Calculated properties

At the r2SCAN+rVV10//rev-vdW-DF2 level, the N2H4 + O → NH2NH + OH reaction with all species adsorbed on Ru(10-15) (remark: not checked against measurements) shows a reaction energy E_rxn, non-interacting separate adsorbates of -0.18 eV.